DFT results

crystal; space group; theory; result
K3Cu2MgF9; P4/nbm; DFT-r2SCAN; "lowest optical vibration at Γ in either order 79 cm⁻¹; spin-phonon shift at Γ 11 cm⁻¹"
NaNiO2; Pmmn; r²SCAN+U; lowest optical vibration at Γ in either order -69 cm⁻¹
ZnNi4O5; C2/m; r²SCAN+U; "lowest optical vibration at Γ in either order 138 cm⁻¹; spin-phonon shift at Γ 29 cm⁻¹"